[DFT-r2SCAN] PdBe4B (R3m): average volume per atom = 8.5 Å³ per atom